r²SCAN on HSE06 geometries gives a Zr–Na defect pair (Zr_Si–Na_i) in quartz (silicon(IV) oxide) [P3_221] (charge 0, spin 1/2, about C1 symmetry, nucleus: Na with 6 O at 2.14 to 2.47 Å, part of the defect, 3.16 Å from the atom with the most spin) (remark: this charge is never the stable one; the sign means little, as η is near 1) a quadrupole coupling eQVzz/h of ²³Na of 5.30 MHz.
hybrid DFT (HSE06) gives Na on Zn's site next to S on O's site in wurtzite ZnO [P63mc] (charge 0, spin 1/2, about C3v symmetry, nucleus: Na with 4 O at 2.13 to 2.54 Å and 1 S at 2.60 Å, part of the defect, 2.6 Å from the atom with the most spin) (remark: this charge is never the stable one) a quadrupole coupling eQVzz/h of ²³Na of 7.69 MHz, a field-gradient asymmetry η of 0.00, a net spin on the atom (in its Voronoi cell) of 0.028 electrons, a net s spin on the atom (in its PAW sphere) of -0.001 electrons and a net p spin on the atom (in its PAW sphere) of 0.003 electrons.